Calculations on F_O in amorphous In-Zn oxide (In:Zn = 1:3) (+1 charge state, F as fluoride coordinated to three Zn atoms at 2.02, 2.08 and 2.08 Å) with r2SCAN (remark: a learned potential made the glass) yield a highest harmonic wavenumber of the defect's atoms, with the host held of 346 cm-1 and a Bader charge of that F of -0.79 e.
With r2SCAN, we obtain for interstitial Cl in amorphous In-Ga-Zn oxide (In:Ga:Zn = 3:1:1) (charge -1, as a chloride ion, with Cl bonded to In at 2.66 Å, In at 2.77 Å) (remark: a learned potential made the glass) a highest harmonic wavenumber of the defect's atoms, with the host held of 210 cm-1 and a Bader charge of that Cl of -0.69 e.
Calculations on interstitial O in amorphous In-Ga-Zn-O with an In:Ga:Zn atomic ratio of 4:1:1 (charge -2, as an oxide ion, with O bonded to Ga at 1.93 Å, Zn at 1.99 Å, In at 2.12 Å, In at 2.52 Å) with r2SCAN (remark: a learned potential made the glass) yield a highest harmonic wavenumber of the defect's atoms, with the host held of 533 cm-1 and a Bader charge of that O of -1.30 e.
With r2SCAN, we obtain for interstitial Cl in amorphous In-Ga-Zn-O with an In:Ga:Zn atomic ratio of 1:2:1 (charge -1, as a chloride ion, with Cl bonded to In at 2.57 Å, In at 2.82 Å) (remark: a learned potential made the glass) a highest harmonic wavenumber of the defect's atoms, with the host held of 244 cm-1 and a Bader charge of that Cl of -0.68 e.
Calculations on interstitial F in amorphous In-Zn oxide (In:Zn = 1:1) (charge -1, as a fluoride ion, with F bonded to In at 2.02 Å, Zn at 2.05 Å) with r2SCAN (remark: a learned potential made the glass) yield a highest harmonic wavenumber of the defect's atoms, with the host held of 521 cm-1 and a Bader charge of that F of -0.79 e.
With r2SCAN, we obtain for F_O in amorphous In-Ga oxide (In:Ga = 1:1) (+1 charge state, F as fluoride coordinated to three In atoms at 2.18, 2.27 and 2.30 Å) (remark: a learned potential made the glass) a highest harmonic wavenumber of the defect's atoms, with the host held of 353 cm-1 and a Bader charge of that F of -0.80 e.
With r2SCAN, we obtain for interstitial F in amorphous Ga-Zn oxide (Ga:Zn = 5:1) (charge -1, as a fluoride ion, with F bonded to Ga at 1.95 Å, Zn at 2.02 Å) (remark: a learned potential made the glass) a highest harmonic wavenumber of the defect's atoms, with the host held of 405 cm-1 and a Bader charge of that F of -0.80 e.
With r2SCAN, we obtain for oxygen interstitial (O_i) in amorphous InGaZnO4 (charge -2, as an oxide ion, with O bonded to Zn at 1.92 Å, Zn at 1.97 Å, Zn at 1.99 Å, Zn at 2.00 Å) (remark: a learned potential made the glass) a highest harmonic wavenumber of the defect's atoms, with the host held of 558 cm-1 and a Bader charge of that O of -1.30 e.
Calculations on F_O in amorphous Ga-Zn oxide (Ga:Zn = 2:1) (fluoride-type F with two Ga nearest neighbors (1.92, 1.94 Å), defect in the +1 state) with r2SCAN (remark: a learned potential made the glass) yield a highest harmonic wavenumber of the defect's atoms, with the host held of 427 cm-1 and a Bader charge of that F of -0.78 e.
Calculations on Cl_O in amorphous In-Ga oxide (In:Ga = 1:5) (charge -1, as a chloride ion, with two electrons trapped near it, with Cl bonded to Ga at 2.41 Å, Ga at 2.43 Å) with r2SCAN (remark: a learned potential made the glass; in a larger cell the conduction band may take its electrons) yield a highest harmonic wavenumber of the defect's atoms, with the host held of 286 cm-1 and a Bader charge of that Cl of -0.68 e.
Calculations on interstitial F in amorphous In-Ga-Zn-O with an In:Ga:Zn atomic ratio of 1:1:4 (charge state -1, F⁻ ion bound to one Zn at 1.92 Å and one In at 2.11 Å) with r2SCAN (remark: a learned potential made the glass) yield a highest harmonic wavenumber of the defect's atoms, with the host held of 446 cm-1 and a Bader charge of that F of -0.77 e.
With r2SCAN, we obtain for interstitial Cl in amorphous In-Ga-Zn-O with an In:Ga:Zn atomic ratio of 2:1:1 (charge -1, as a chloride ion, with Cl bonded to Zn at 2.34 Å, Zn at 2.37 Å, Ga at 2.69 Å) (remark: a learned potential made the glass) a highest harmonic wavenumber of the defect's atoms, with the host held of 316 cm-1 and a Bader charge of that Cl of -0.67 e.